Calculated properties

Calculations on Ruddlesden-Popper-type Ba2TiO4 ((001) film at +2% biaxial strain, space group Cmcm) with r2SCAN+rVV10 (remark: not checked against measurements) yield an average bond length at the Ba sites of 2.806 Å, a d_min of Ba bonds of 2.700 Å, an effective CN of Ba atoms of 8.7, a maximum deviation of barium from its ideal crystallographic position of 0.04 Å, an average bond length at the Ti sites of 1.961 Å and a d_min of Ti bonds of 1.890 Å. With r2SCAN+rVV10, we obtain for the 8-formula-unit BaTiO3 perovskite supercell with 7 Sn substituted for Ti (one quasi-random cell, stress-free, space group Pm-3m) (remark: not checked against measurements) an average bond length at the Ba sites of 2.902 Å, a d_min of Ba bonds of 2.883 Å, an effective CN of Ba atoms of 12.0, a maximum deviation of barium from its ideal crystallographic position of 0.02 Å, an average bond length at the Sn sites of 2.059 Å and a d_min of Sn bonds of 2.048 Å. Calculations on the perovskite phase of BaTiO3 ((110) film clamped to the lattice of SrRuO3, space group Amm2) with r2SCAN+rVV10 (remark: not checked against measurements) yield an average bond length at the Ba sites of 2.796 Å, a d_min of Ba bonds of 2.758 Å, an effective CN of Ba atoms of 11.9, a maximum deviation of barium from its ideal crystallographic position of 0.08 Å, an average bond length at the Ti sites of 1.949 Å and a d_min of Ti bonds of 1.868 Å. With r2SCAN+rVV10, we obtain for perovskite BaSnO3 ((001) film at +1% biaxial strain, space group P4/mmm) (remark: not checked against measurements) an average bond length at the Ba sites of 2.927 Å, a d_min of Ba bonds of 2.920 Å, an effective CN of Ba atoms of 12.0, a maximum deviation of barium from its ideal crystallographic position of 0.00 Å, an average bond length at the Sn sites of 2.069 Å and a d_min of Sn bonds of 2.048 Å. With r2SCAN+rVV10, we obtain for the perovskite phase of BaZrO3 (stress-free, space group I4/mcm) (remark: not checked against measurements; its symmetry isn't settled) an average bond length at the Ba sites of 2.960 Å, a d_min of Ba bonds of 2.899 Å, an effective CN of Ba atoms of 11.9, a maximum deviation of barium from its ideal crystallographic position of 0.00 Å, an average bond length at the Zr sites of 2.098 Å and a d_min of Zr bonds of 2.098 Å. Calculations on the 8-formula-unit SrHfO3 perovskite supercell with 2 Ba substituted for Sr (one quasi-random cell, stress-free, space group P21/m) with r2SCAN+rVV10 (remark: not checked against measurements) yield an average bond length at the Ba sites of 2.851 Å, a d_min of Ba bonds of 2.653 Å, an effective CN of Ba atoms of 10.1, a maximum deviation of barium from its ideal crystallographic position of 0.06 Å, an average bond length at the Sr sites of 2.742 Å and a d_min of Sr bonds of 2.549 Å. With r2SCAN+rVV10, we obtain for perovskite BaTiO3 with 6 Zr for Ti in 8 formula units (one quasi-random cell, stress-free, space group P4mm) (remark: not checked against measurements; its symmetry isn't settled) an average bond length at the Ba sites of 2.933 Å, a d_min of Ba bonds of 2.874 Å, an effective CN of Ba atoms of 11.9, a maximum deviation of barium from its ideal crystallographic position of 0.07 Å, an average bond length at the Zr sites of 2.091 Å and a d_min of Zr bonds of 2.057 Å. With r2SCAN+rVV10, we obtain for BaTiO3 in the perovskite structure with 1 Al and 1 F substituting for Ti and O, respectively, per 8 f.u. (lowest arrangement found, stress-free, space group Cm) (remark: not checked against measurements) an average bond length at the Ba sites of 2.819 Å, a d_min of Ba bonds of 2.754 Å, an effective CN of Ba atoms of 11.9, a maximum deviation of barium from its ideal crystallographic position of 0.12 Å, an average bond length at the Ti sites of 1.956 Å and a d_min of Ti bonds of 1.821 Å. Calculations on Ruddlesden-Popper-type Ba3Hf2O7 ((001) film at +2% biaxial strain, space group I4/mmm) with r2SCAN+rVV10 (remark: not checked against measurements; functionals give different space groups) yield an average bond length at the Ba sites of 2.901 Å, a d_min of Ba bonds of 2.612 Å, an effective CN of Ba atoms of 9.6, a maximum deviation of barium from its ideal crystallographic position of 0.04 Å, an average bond length at the Hf sites of 2.104 Å and a d_min of Hf bonds of 2.059 Å. With r2SCAN+rVV10, we obtain for the perovskite phase of BaTiO3 ((001) film at -3% biaxial strain, space group P4mm) (remark: not checked against measurements) an average bond length at the Ba sites of 2.810 Å, a d_min of Ba bonds of 2.755 Å, an effective CN of Ba atoms of 11.6, a maximum deviation of barium from its ideal crystallographic position of 0.15 Å, an average bond length at the Ti sites of 1.923 Å and a d_min of Ti bonds of 1.816 Å. Calculations on perovskite SrTiO3 with 1 Ba for Sr in 4 formula units ((110) film at -2% biaxial strain, space group Pmm2) with r2SCAN+rVV10 (remark: not checked against measurements; for one orientation of the dopants; its symmetry isn't settled) yield an average bond length at the Ba sites of 2.771 Å, a d_min of Ba bonds of 2.720 Å, an effective CN of Ba atoms of 11.9, a maximum deviation of barium from its ideal crystallographic position of 0.05 Å, an average bond length at the Sr sites of 2.736 Å and a d_min of Sr bonds of 2.674 Å. Calculations on perovskite BaTiO3 with 1 Ga for Ti and 1 F for O in 8 formula units (lowest arrangement found, stress-free, space group Cm) with r2SCAN+rVV10 (remark: not checked against measurements) yield an average bond length at the Ba sites of 2.828 Å, a d_min of Ba bonds of 2.762 Å, an effective CN of Ba atoms of 11.9, a maximum deviation of barium from its ideal crystallographic position of 0.11 Å, an average bond length at the Ti sites of 1.953 Å and a d_min of Ti bonds of 1.819 Å. Calculations on perovskite-phase BaTiO3 with 1 aluminum and 1 tantalum co-substituted for titanium in every 8 formula units (lowest arrangement found, stress-free, space group Cm) with r2SCAN+rVV10 (remark: not checked against measurements) yield an average bond length at the Ba sites of 2.823 Å, a d_min of Ba bonds of 2.749 Å, an effective CN of Ba atoms of 11.9, a maximum deviation of barium from its ideal crystallographic position of 0.11 Å, an average bond length at the Ti sites of 1.963 Å and a d_min of Ti bonds of 1.857 Å. Calculations on the 8-formula-unit BaTiO3 perovskite supercell with 4 Zr substituted for Ti (one quasi-random cell, stress-free, space group Cc) with r2SCAN+rVV10 (remark: not checked against measurements) yield an average bond length at the Ba sites of 2.900 Å, a d_min of Ba bonds of 2.811 Å, an effective CN of Ba atoms of 11.9, a maximum deviation of barium from its ideal crystallographic position of 0.10 Å, an average bond length at the Ti sites of 1.944 Å and a d_min of Ti bonds of 1.825 Å. Calculations on Ruddlesden-Popper-type Ba3Ti2O7 ((001) film at -2% biaxial strain, space group I4/mmm) with r2SCAN+rVV10 (remark: not checked against measurements) yield an average bond length at the Ba sites of 2.783 Å, a d_min of Ba bonds of 2.756 Å, an effective CN of Ba atoms of 10.0, a maximum deviation of barium from its ideal crystallographic position of 0.02 Å, an average bond length at the Ti sites of 1.974 Å and a d_min of Ti bonds of 1.958 Å. Calculations on Ruddlesden-Popper Sr2TiO4 with 4 Sr replaced by Ba per 4 formula units (lowest arrangement found, stress-free, space group P4/nmm) with r2SCAN+rVV10 (remark: not checked against measurements) yield an average bond length at the Ba sites of 2.784 Å, a d_min of Ba bonds of 2.764 Å, an effective CN of Ba atoms of 9, a maximum deviation of barium from its ideal crystallographic position of 0.00 Å, an average bond length at the Sr sites of 2.664 Å and a d_min of Sr bonds of 2.458 Å. With r2SCAN+rVV10, we obtain for the 8-formula-unit BaTiO3 perovskite supercell with 4 Hf substituted for Ti (one quasi-random cell, stress-free, space group Cc) (remark: not checked against measurements) an average bond length at the Ba sites of 2.890 Å, a d_min of Ba bonds of 2.810 Å, an effective CN of Ba atoms of 11.9, a maximum deviation of barium from its ideal crystallographic position of 0.09 Å, an average bond length at the Ti sites of 1.949 Å and a d_min of Ti bonds of 1.829 Å. With r2SCAN+rVV10, we obtain for the 8-formula-unit BaTiO3 perovskite supercell with 3 Zr substituted for Ti (one quasi-random cell, stress-free, space group Cm) (remark: not checked against measurements) an average bond length at the Ba sites of 2.884 Å, a d_min of Ba bonds of 2.784 Å, an effective CN of Ba atoms of 11.8, a maximum deviation of barium from its ideal crystallographic position of 0.13 Å, an average bond length at the Zr sites of 2.085 Å and a d_min of Zr bonds of 2.036 Å.